Calculations on a (001) slab of Ag3FeV2O8 (C2/c) (against: water) with HSE06, as a correction to r²SCAN+U yield an ionisation energy by HSE06 of 6.52 eV and an electron affinity by HSE06 of 3.69 eV.
Calculations on NiVO4 (C2/m) with r²SCAN+U (remark: the magnetic order is undecided) yield a largest atomic moment of 1.06 μB, a magnetisation of 0.17 T, a size of the spin polarisation at Fermi level of 100 % and a lead of parallel spins over the best other order of 2 meV per magnetic atom.
Calculations on a (131) slab of orthorhombic Ni3(AsO4)2 with r²SCAN+U yield a surface energy of 1.18 J/m².
With r2SCAN meta-GGA, we obtain for a (001) slab of TlCuMnS2 (I-4m2) a surface energy of 0.20 J/m².
With r2SCAN meta-GGA, we obtain for Cu2Mn3TiS8 (R-3m) a density of 4.03 g/cm³, an energy above competing phases of 5 meV/atom, a cohesive energy of 4.20 eV/atom and a states at Fermi level of 0.39 per eV per atom.
With r2SCAN meta-GGA, we obtain for T2-MgAl2C2 a bulk modulus of 143 GPa.
Calculations on TlGaTe2 (I4/mcm) with HSE06 with spin-orbit coupling yield a calculated band gap of 0.72 eV. In the lab, it shows a band gap of 1.2 eV (indirect).
Calculations on a (02-21) slab of HgCdSeS (R3m) with r²SCAN+rVV10 yield a surface energy of 0.50 J/m².
With r2SCAN meta-GGA, we obtain for Mg6RuO8 (Fm-3m) a density of 4.13 g/cm³, an energy above competing phases of 38 meV/atom and a cohesive energy of 5.20 eV/atom.
Calculations on ThFeSi3 (I4mm) with r2SCAN meta-GGA yield a magnetic moment of 0.00 μB per atom.
With r2SCAN meta-GGA, we obtain for a (110) slab of Nb8Mn (I4/mmm) a surface energy of 2.15 J/m².
Calculations on AgIn3Sb2Te2 (P-4m2) with HSE06 hybrid DFT yield a calculated least direct gap of 0.45 eV.